Q: What does r2SCAN on HSE06 geometries give for the Mn_Ga–Liᵢ complex in wurtzite GaN (charge +1, spin 2, about C1 symmetry, nucleus: Ga with 4 N at 1.94 to 1.96 Å, 3.14 Å from the atom with the most spin) (remark: the isotropic part lacks core polarization; in a test radical the isotropic part was over 25% off the all-electron value)?
A: The Fermi contact term for ⁶⁹Ga is 16.1 MHz and the Ga-69 dipolar hyperfine constant A_dip (A∥ = A_iso + 2A_dip) is 1.05 MHz.

Q: What does r2SCAN on HSE06 geometries give for the Ga_As–N_As complex in zinc-blende GaAs (charge -1, spin 1/2, about C1 symmetry, nucleus: Ga with 1 Ga at 2.45 Å and 3 As at 2.47 to 2.50 Å, 2.45 Å from the atom with the most spin) (remark: the isotropic part lacks core polarization; in a test radical the isotropic part was over 25% off the all-electron value)?
A: The Fermi contact term for ⁶⁹Ga is 216 MHz and the Ga-69 dipolar hyperfine constant A_dip (A∥ = A_iso + 2A_dip) is 19.2 MHz.

Q: What does rev-vdW-DF2 give for the reaction IrO(CH2CHCHCH2)* → Ir(CH2CHCHCH2)* + O* on Ir(100) (remark: this method puts whole depositions too far uphill)?
A: The energy change of the surface reaction, each species adsorbed on its own is -0.17 eV.

Task: estimate the r2SCAN with a full core hole result for an O atom (neighbours Ga at 1.86 Å (which has 4 O), Ga at 1.89 Å (4 O), Ga at 1.95 Å (3 O); 3.18 Å from the defect) at an O vacancy (charge 0; the missing O was bonded to 2 Ga and 1 Zn; nearest metals Zn at 1.6 Å, Ga at 1.7 Å, Ga at 2.4 Å, Ga at 3.1 Å and Ga at 3.2 Å) in amorphous ternary oxide containing gallium and zinc in a mole ratio of 2 to 1 (remark: such values missed their lab check; a learned potential made the glass).
Answer: O K-edge NEXAFS onset shift referenced to the same atom without the defect -0.60 eV and shift of the intensity-weighted mean energy of the O K-edge absorption vs. the same atom with the defect absent 0.16 eV

Task: estimate the harmonic transition-state theory on rev-vdW-DF2 result for the reaction SiH3CH3* → CH3* + SiH3* on Ni-terminated δ-Ni2Si(100) (axes b < a < c) precovered with 2.9 CH2CHCH2 per nm² (lateral cell area: 1.05 nm²) (remark: this method missed its lab check on clean surfaces' barriers; the barrier may be too high, as the path starts above the reactants' lowest state; the layer rearranges into a higher form than its reference, and a lower one may exist; an earlier saddle may be higher).
Answer: common logarithm of the reaction probability per surface collision from the gas phase at 300 °C, layer blocking not included -4.6

Q: What does r2SCAN+rVV10 on rescaled rev-vdW-DF2 geometries give for substitutional In on one Sc site 2.6 Å below the Sc-terminated ScSi(010) surface (axis convention c < a < b) (remark: the same calculation in rev-vdW-DF2 missed its lab check on pure metals; run without spin, though it may be magnetic)?
A: The substitution energy of In for Sc (In referenced to gas-phase InH₃ minus 3/2 H₂, Sc to solid Sc) is 0.92 eV and the E_segr from a like site at 4.8 Å depth to this site (negative if exothermic) is 0.01 eV.

Q: What does rev-vdW-DF2 on r2SCAN+rVV10 geometries give for one Ar atom in Si-rich hydrogenated amorphous silicon nitride (a-SiN:H, 13 at.% H, Si₅₂N₅₆H₁₆ supercell) (at one cell's bottleneck, in a ring of 8 Si and 5 N atoms, centred 1.39 Å from the nearest atom of the undisturbed glass, closest contact Ar to H 2.13 Å) (remark: not checked against measurements; the glass is a bond-switching model)?
A: The bottleneck energy of the easiest permeation path through the glass, relative to the permeant in vacuum is 3.34 eV and the E_TS − E_min for diffusion (TS: highest point of the easiest path through the glass, min: lowest-energy site) is 3.30 eV.

Q: What does r2SCAN on r2SCAN+rVV10 geometries give for an N atom (bonded to 2 C and Zr; one of 2 alike) of intact adsorbed Zr(NEtMe)4 on bare (1̄11) surface of monoclinic ZrO₂ (adsorbate coverage of 0.75 per nm²)?
A: The Bader effective charge of nitrogen in the ground state is -1.27 e, the Bader charge on N in the core-hole state, including the charge of the hole is -1.21 e, the adsorbate Bader electron gain in the core-hole state (overstates charge transfer) is 0.18 and the highest minus lowest initial-state N 1s core-level shift (CLS) among like atoms is 0.31 eV.

Task: estimate the DD-RSH-CAM result for a Sn_Ta center in B-Ta₂O₅ (remark: this charge state isn't settled).
Answer: Sn off-site displacement, q = +1 0.17 Å

Task: estimate the r2SCAN meta-GGA result for Be on Ga's site next to Zr on Ga's site in β-Ga2O3 (space group C2/m) (charge 0, at a 4-fold site of Ga and a 6-fold site of Ga, C1 symmetry).
Answer: average distance between the defect Be atom and 2 neighboring O atoms 1.651 Å and total spin magnetic moment 0 μ_B

Task: estimate the DD-r2SCAN result for a Wᵢ center in m-HfO₂ (spin-polarized, total moment 0 μB at charge state +6 and 1 μB at charge state +5) (remark: an unsure charge correction).
Answer: total mass-weighted distortion ΔQ (+6/+5) 2.28 amu^½ Å and maximum displacement of any atom between the q = +6 and q = +5 geometries 0.11 Å

Task: estimate the HSE06 hybrid DFT result for the Mg_Al–Va_O complex in theta-Al₂O₃ (space group C2/m) (charge 0, spin 1/2, on the O site with 3 Al at a mean 1.83 Å and the Al site with 6 O at a mean 1.93 Å, about C1 symmetry, nucleus: O with 3 Al at 1.80 to 1.95 Å and 1 Mg at 2.10 Å, 4.24 Å from the atom with the most spin) (remark: this charge is never the stable one).
Answer: l = 1 component of the spin population in the atom's PAW sphere 0.010 electrons

Q: What does rev-vdW-DF2 give for the reaction cyclo[CH2CH2CH2CHCHCH]* → chd* + H* on Al/Ru-terminated RuAl(110) (chd: 1,3-cyclohexadiene) (remark: this method missed its lab check)?
A: The forward activation barrier from the adsorbed reactant is 0.19 eV.

Task: estimate the r2SCAN ΔSCF on r2SCAN+rVV10 geometries result for a C atom (bonded to 3 H and N; one of 8 alike) of intact adsorbed Hf(NMe2)4 on Pt(111) (clean surface) (adsorbate coverage of 0.94 per nm²) (remark: not checked against measurements).
Answer: core-level C 1s binding-energy shift (relative to C bonded to 3 H and N in gaseous Hf(NMe2)4, a mean over 8 such atoms, after adding the adsorbate-free surface's work function) -0.55 eV, initial-state part of the C 1s shift (relative to C bonded to 3 H and N in gaseous Hf(NMe2)4, a mean over 8 such atoms, after adding the adsorbate-free surface's work function) 1.71 eV and final-state (screening) part of the C 1s shift (relative to C bonded to 3 H and N in gaseous Hf(NMe2)4, a mean over 8 such atoms, after adding the adsorbate-free surface's work function) -2.26 eV

Q: What does r2SCAN meta-GGA give for tetragonal P42/nmc Hf₀.₇₅Zr₀.₂₅O₂ with Ga substituting 12.5% of the cation sites and charge-compensating vacancies on 3.12% of the O sites (zero stress, one Hf₂₁Zr₇Ga₄O₆₂ special quasirandom structure (SQS)) (remark: not checked against measurements; the tetragonal cell is distorted, and is tetragonal only on average)?
A: The minimum pseudocubic lattice parameter is 5.046 Å, the middle pseudocubic lattice parameter is 5.092 Å and the largest pseudocubic lattice parameter is 5.139 Å.

Task: estimate the rev-vdW-DF2 result for NH₃ on Ru(101̄5) + 1.2 chd/nm² precoverage (1.69 nm² cell, chd: 1,3-cyclohexadiene).
Answer: shortest adsorbate-to-substrate N–Ru bond distance 2.20 Å and N–H bond length in the adsorbate 1.02 Å